Formula; Symmetry; Case; Functional; DOS within ~0.4 eV of EF [states/eV per atom]
Ga₂CuPtSr; P4/nmm, no. 129; zinc atom occupying a gallium lattice site (ZnGa) (5-fold site), 25% Zn doping; TM; 0.459